Calculated properties

formula & symmetry & case & functional & remark & result \\
\hline
InGaZnO4 with an amorphous structure & - & In atom (neighbours O at 2.03, 2.16, 2.22 and 2.32 Å; H at 1.89 and 2.45 Å; nearest metal In at 3.13 Å; 1.89 Å from the defect) at an O vacancy holding two H (charge 0; as two H on metals; the missing O was bonded to 2 In and 1 Zn; nearest metals In at 2.0 Å, In at 2.4 Å, Zn at 3.2 Å, Ga at 3.3 Å and Ga at 3.6 Å) & LAK on r2SCAN geometries & such values missed their lab check, which had only other elements; a learned potential made the glass & C_Q (e²qQ/h) of ¹¹⁵In -341 MHz; electric field gradient asymmetry parameter 0.38 \\
quartz (SiO2) & P3_221, #154 & Cu(i)-B(Si) complex, charge 0, C1 symmetry, local vibrational mode: the 2nd highest of 4, in a phonon gap & r2SCAN & - & fraction of the mode's kinetic energy localized on the defect's B atom 0.38; normalized kinetic energy distribution (KED) weight of the Si atom contributing most to the mode out of 3 nearby 0.16; mode kinetic energy fraction on the 2nd-largest contributor of 3 nearby Si atoms 0.10; fractional contribution to the kinetic energy of the mode from one oxygen atom located 1.42 Å from the defect boron 0.09; fractional contribution to the kinetic energy of the mode from one oxygen atom located 1.43 Å from the defect boron 0.06; fractional contribution to the kinetic energy of the mode from one oxygen atom located 1.54 Å from the defect boron 0.04 \\